Simulation summary

Mg2In9Ga (space group P4/mmm), neutral Mg interstitial, 24-atom cell, from the pure elements | r2SCAN | formation energy: -0.29 eV
RbAgInCl6 (100) (space group C2), film 3.5 angstroms in thickness | r2SCAN | mean distance to the nearest neighbour: 2.464 Å | distance between the film's outermost nuclei: 2.682 Å | shortest distance between two atoms: 2.360 Å
Hf5CN4 (100) (space group C2/m), film 13.9 angstroms in thickness | HSE06 (remark: doubtful: it includes the strain energy of another functional's geometry) | surface energy: 2.58 J/m2
RuCoAl2 (space group P4mm), Fe-for-Co substitution (site 3 of 3), 1 in every 12 substituted | r2SCAN | density of states within about 0.4 eV of the Fermi level: 0.551 states/eV per atom
rock-salt GaP | r2SCAN | density of states within about 0.4 eV of the Fermi level: 0.423 states/eV per atom
LaHf2Ir2 (space group I4/mmm) | HSE06 | density of states within about 0.2 eV of the Fermi level: 0.784 states/eV per atom
TaMo2B2 (space group P4/mbm) | HSE06 | calculated band gap: 0.00 eV
Sc2SbSe (001) (space group Pmmn), film 20.7 angstroms in thickness | r2SCAN | work function: 4.53 eV
In2Al6AsSb7 (space group P3m1), neutral Sb vacancy (site 5 of 7), 48-atom cell | r2SCAN | mean outward shift of the defect site's first shell of neighbours: -0.376 Å | largest shift of a host atom: 0.656 Å
Pd8Au3 (space group C2/m), Ag-for-Au substitution (next to 12 Pd), 1 in every 9 substituted | PBEsol | density of states within about 0.4 eV of the Fermi level: 1.405 states/eV per atom
InGa5As3Sb3 (space group Pmm2), neutral Sb vacancy defect (site 1 of 3), pure-element reservoirs, 24-atom supercell | r2SCAN | formation energy: 2.18 eV
Zr3Mn2Zn (101) (space group P4/mmm), film 9.1 angstroms in thickness | PBEsol | density of states within about 0.2 eV of the Fermi level: 0.886 states/eV per atom | spin polarisation near the Fermi level: -12.73 % | largest spin moment on one atom: 3.525 μB
Hf4C3N (space group P4/mmm) | r2SCAN | volume: 12.3 Å³/atom
Mg3WN3 (001) (space group Cmcm), film 6.6 angstroms in thickness | HSE06 | density of states within about 0.2 eV of the Fermi level: 0.205 states/eV per atom
TiVCoAl, (110) film, ~8 Å thick, outermost Al replaced by Ga | PBEsol+DMFT | largest lasting moment of a d shell in the paramagnet: 2.636 μB | largest instantaneous moment of a d shell: 3.016 μB
Y5Ge3 (space group P6_3/mcm), Zr-for-Y substitution (8-fold site), 1 in every 20 substituted | r2SCAN | density of states within about 0.4 eV of the Fermi level: 0.574 states/eV per atom